First-principles data

Calculations on NdOI (No. 129) with PBE+D3(BJ) yield a cell volume per atom of 24.3 Å3/atom.
With MACE-MPA-0 (machine-learned potential), we obtain for CrFeRh2 (No. 47) a cell volume per atom of 13.2 Å3/atom.
Calculations on Ga2Se2S (No. 1) with PET-MAD-S 1.6+D3(BJ) (machine-learned potential) yield a cell volume per atom of 23.4 Å3/atom.
With MACE-MPA-0 (machine-learned potential), we obtain for CuAl6 (No. 12) a cell volume per atom of 15.7 Å3/atom.